Y₂MgSe₃ in I4/mmm, no. 139
functional: r²SCAN
electronic DOS in a window of about ±0.2 eV centered on the Fermi energy: 0.286 states/eV per atom

Cu₆BaSeTe₆ in P2, no. 3, Te-site Sb (site 2 of 4), substitution level 1/12
functional: optB88-vdW
remark: doubtful: it includes the strain energy of another functional's geometry
substitutional energy: 0.7 eV